Calculations on V_Se–V_W in 2H-tungsten diselenide (2H polytype, at the measured lattice, charge 0, atom: W with 5 Se at 2.41 to 2.59 Å and 1 W at 2.90 Å, 2.4 Å from the defect) with PBEsol ΔSCF on r²SCAN geometries (remark: such values missed their lab check, which had only other elements) yield a W 4f binding energy shift with respect to the pristine bulk of 0.00 eV.